{"formula": "the reaction Rh(CH2CHCH2)3* → Rh(CH2CHCH2)2(CH2CHCH)* + H* on Rh(111) precovered with 7.6 CO per nm²", "case": "1.57 nm² cell", "xc": "harmonic transition-state theory on r²SCAN+rVV10//rev-vdW-DF2", "remark": "the same calculation in rev-vdW-DF2 missed its lab check on clean surfaces' barriers; an adsorbed state may be short-lived; the slab's lower magnetic state isn't used; may be too fast, as any rise to the separated fragments isn't counted", "log10 of the rate constant of the forward reaction in s⁻¹ at 200 °C": 9.6, "log10 of the rate constant of the forward reaction in s⁻¹ at 300 °C": 10.2, "log10 of the rate constant of the forward reaction in s⁻¹ at 400 °C": 10.7}
{"formula": "CH3OH(a) → CH2OH(a) + H(a) on Ru(0001) precovered with 1.3 2,4-dimethylpentadienyl/nm²", "case": "1.59 nm² cell, dmpd: 2,4-dimethylpentadienyl", "xc": "harmonic transition-state theory on optB88-vdW//rev-vdW-DF2", "remark": "the same calculation in rev-vdW-DF2 missed its lab check on clean surfaces' barriers", "log10 of the rate constant of the forward reaction in s⁻¹ at 200 °C": 5.3, "log10 of the rate constant of the forward reaction in s⁻¹ at 300 °C": 6.5, "log10 of the rate constant of the forward reaction in s⁻¹ at 400 °C": 7.3, "common logarithm of the rate constant of the back reaction in s⁻¹ per site, at 300 °C and unit coverages": 4.5}
{"formula": "the reaction Ir(C2H4)2(acac)* → Ir(CH3C(O)CC(CH3)O)(C2H4)2* + H* on Ir(111) precovered with 7.4 Si per nm²", "case": "1.61 nm² cell, acac: acetylacetonate", "xc": "harmonic transition-state theory on RPBE//rev-vdW-DF2", "remark": "may be too fast, as any rise to the separated fragments isn't counted", "log10 of the rate constant of the forward reaction in s⁻¹ at 200 °C": -0.2, "log10 of the rate constant of the forward reaction in s⁻¹ at 300 °C": 2.0, "log10 of the rate constant of the forward reaction in s⁻¹ at 400 °C": 3.6, "log₁₀ of the surface reaction probability per collision from the gas phase at 300 °C": -7.7}